DD-PBE0 on HSE06 geometries run on monoclinic zirconium dioxide [P21/c, no. 14], Mn on the Zr site, charge 0, spin 3/2, about C1 symmetry, nucleus: Mn with 6 O at 1.84 to 2.16 Å, part of the defect and with the most spin (remark: not checked against measurements) finished: CQ(⁵⁵Mn) = -16.5 MHz
r²SCAN on HSE06 geometries run on alpha-Al2O3 [R-3c], Mn on Al's site, charge 0, spin 2, about C1 symmetry, nucleus: Mn with 6 O at 1.88 to 2.08 Å, part of the defect and with the most spin (remark: not checked against measurements) finished: CQ(⁵⁵Mn) = 74.8 MHz